| Formula | Case | Theory | Remark | Result |
|---|---|---|---|---|
| clean MgO(100) | surface Mg atom (bonded to 5 O, and to O of the adsorbate; 0.1 Å above the adsorbate-free surface's top heavy atom) beside intact adsorbed acetic acid, areal coverage of 0.71 per square nanometer | PBEsol ΔSCF on r2SCAN+rVV10 geometries | at best metastable, as a reacted form is lower | Mg 2p3/2 relative binding energy (substrate line set to zero) 0.58 eV |
| α-cristobalite SiO2(101) slab with single (Q3) silanols at a coverage of 4.9 nm⁻² | Mg atom (in C16H36MgN4; bonded to 2 N, and to 2 O of the surface) of reacted bis(N,N'-diisopropylacetamidinato)magnesium (turned into C16H36MgN4 (with H2 from the slab, on O)), areal coverage of 0.61 per square nanometer | r2SCAN ΔSCF on r2SCAN+rVV10 geometries | not checked against measurements; other products may be lower | core-level Mg 2p3/2 binding-energy shift (relative to Mg bonded to 4 N in gaseous Mg(iPr-amd)2) 0.88 eV; initial-state part of the Mg 2p3/2 shift (relative to Mg bonded to 4 N in gaseous Mg(iPr-amd)2) 1.34 eV; final-state (screening) part of the Mg 2p3/2 shift (relative to Mg bonded to 4 N in gaseous Mg(iPr-amd)2) -0.46 eV |